Simulation summary

r2SCAN run on Mo₄W (space group C2/m, No. 12), Ta on the Mo site (Ta_{Mo}) (next to 6 Mo and 2 W), 6.25% Ta doping finished: density of states within about 0.4 eV of the Fermi level = 0.500 states/eV per atom
PBEsol run on δ-tungsten mononitride, neutral W vacancy (V_{W}), 36-atom host supercell finished: density of states within about 0.4 eV of the Fermi level = 0.424 states/eV per atom
optB88-vdW run on SnHfSe₄ (space group P2/m, No. 10) finished: density of states within about 0.4 eV of the Fermi level = 0.284 states/eV per atom, energy of mixing from SnSe2 and HfSe2 in the P-3m1 structure = 49.10 meV/atom
r2SCAN run on A15 Nb3Ge (space group Pm-3n) (remark: doubtful: the average over energy may be far from the value at the Fermi level itself, and can even change the other way) finished: density of states within about 0.4 eV of the Fermi level = 0.979 states/eV per atom
r2SCAN+rVV10 run on In₃NAsSb (space group P1, No. 1) finished: density of states within about 0.4 eV of the Fermi level = 0.120 states/eV per atom
WC run on cupric oxide (space group P4₂/mmc, No. 131) finished: density of states within about 0.4 eV of the Fermi level = 0.564 states/eV per atom
PBE run on GeSi3C3Sn (space group P3m1), neutral Sn-on-Ge antisite, 32-atom cell finished: density of states within about 0.4 eV of the Fermi level = 0.138 states/eV per atom
LDA (VWN) run on Al₂NiRu (space group Fm3̄m, No. 225), neutral Ru vacancy (V_{Ru}), 32-atom host supercell finished: density of states within about 0.4 eV of the Fermi level = 0.339 states/eV per atom